DFT results

compound & space group & functional & result \\
\hline
Be₂Si₂NAs₃ & No. 5 & SevenNet-l3i5 (machine-learned potential) & modulus of rigidity (Hill average) 36.24 GPa; Young's modulus (Voigt–Reuss–Hill average) 95.94 GPa; isotropic Poisson ratio (VRH) 0.324; longitudinal wave speed cL in a polycrystal 5.826 km s⁻¹; transverse elastic wave velocity in the polycrystal 2.975 km s⁻¹; Debye temperature from elastic wave velocities 395.0 K \\
Ba₂AuO₂I & No. 166 & r²SCAN & modulus of rigidity (Hill average) 14.22 GPa; Young's modulus (Voigt–Reuss–Hill average) 38.35 GPa; elastic stiffness coefficient c11 66.84 GPa; elastic stiffness coefficient c12 36.59 GPa; elastic stiffness coefficient c13 26.97 GPa \\